Computed values

crystal  space group  case  theory  remark  result
Sc2Co3Si  P63/mmc  indium substitutional on silicon (In_Si), 1 out of 6  r2SCAN+rVV10  -  density of states within about 0.4 eV of the Fermi energy 0.961 states/eV per atom
Sr2Sc2O5  C2/m  -  HISS  -  calculated smallest valence-to-conduction band gap at the same k-point 6.040 eV
AuSbOS  P21  -  HSE06 hybrid DFT  -  calculated widest DOS gap near the Fermi level E_F 2.394 eV; calculated gap between the highest occupied and lowest unoccupied levels 2.394 eV
Sr3Au2Ga4(110) surface  C2/m  slab thickness = 8.3 Å  r2SCAN meta-GGA  -  density of states within about 0.2 eV of the Fermi energy 0.582 states/eV per atom
Mg2Zn3Se4Te  Cm  -  SevenNet-l3i5+D3(BJ) (machine-learned potential)  -  cell volume per atom 25 A^3/atom
pyrochlore La2Ir2O7  -  sulfur substitutional on oxygen (S_O) (next to 4 La), 1 out of 28  DFT (PBEsol)  doubtful: the cell isn't fully relaxed  substitution energy E_sub 6.7 eV
HfZr3CN3(110) surface  P4mm  slab thickness = 11.4 Å  HISS  doubtful  density of states within about 0.2 eV of the Fermi energy 0.282 states/eV per atom
NiAuSn3(110) surface  P21/c  slab thickness = 9.2 Å  r2SCAN meta-GGA  -  density of states within about 0.2 eV of the Fermi energy 0.353 states/eV per atom
YRhPt2  P4/mmm  neutral yttrium monovacancy (V_Y), 32-atom simulation cell  HISS  -  density of states within about 0.4 eV of the Fermi energy 0.651 states/eV per atom
Ir2CuNi  Pmm2  -  DFT (PBEsol)  -  cell volume per atom 13 A^3/atom
Ba2LuScAu2Te6  C2/m  -  DFT (PBEsol)  doubtful: the gap is so narrow that the bands may be inverted  hole effective mass (harmonic mean over directions) 0.231 m_0
Hf2VS3Se3  Cm  two-dimensional crystal, 2 monolayers  DFT-LDA  -  magnetic moment 0.1 μB per atom
Ti2MnRh2CuGa2  P-4m2  neutral manganese on the gallium site (Mn_Ga), 32-atom supercell, referenced to the pure elements  r2SCAN+rVV10  -  formation energy 1.1 eV
Cd3Hg2S4Te  Imm2  neutral Hg vacancy (next to 4 S), 30-atom cell, from the pure elements  r2SCAN meta-GGA  -  formation energy 2.7 eV
SnPtO4  I41md  iron substitutional on platinum (Fe_Pt), dopant: Fe, 25%  MS-B86bl  -  total magnetization of the cell 1.999 μB; largest local spin magnetic moment μ_spin 1.492 μB
Li2CdSiTe3Se  Cm  -  DFT (PBEsol)  -  cell volume per atom 28 A^3/atom
ZnPbF6(10-10) surface  R-3  slab thickness = 4.6 Å  HSE06 hybrid DFT  doubtful: it includes the strain energy of another functional's geometry  surface formation energy 0.5 J/m2
Ga8Te3Se5  Cm  two-dimensional crystal, 1L nanosheet  DFT-LDA  doubtful  valence band maximum below the vacuum level 5.6 eV
Sr2MgAl7  P-4m2  Si substituting for Al (site 3 of 5), 1 in 28  r2SCAN meta-GGA  -  unit cell dimension a 4.464 angstrom; unit-cell edge length c 11.41 angstrom; ⟨d⟩ from the doped site to its 4 NNs 2.633 angstrom; relative change in mean atomic volume -0.329 %
ScAgTe2  P-421m  (001) surface, 18.2 Å film  r2SCAN meta-GGA  -  valence band maximum below the vacuum level 5.1 eV
Yb2Ni4As3P  Amm2  -  HISS  -  calculated VBM–CBM gap 0.0 eV
Pt2SSe3  -  two-dimensional crystal  r2SCAN+SOC  -  conduction band minimum below the vacuum level 4.4 eV
La2Cu2O5(100) surface  Pbam  slab thickness = 5.4 Å  r2SCAN+SOC  -  surface formation energy 1.6 J/m2
Ti5AlSb2  I4/mcm  -  PET-OMAD-S (machine-learned potential)  -  shear modulus (VRH average) 61.06 GPa; E_VRH 155.8 GPa; second-order elastic constant C11 222.8 GPa; second-order elastic constant C12 86.95 GPa; second-order elastic constant C13 58.80 GPa; second-order elastic constant C33 194.9 GPa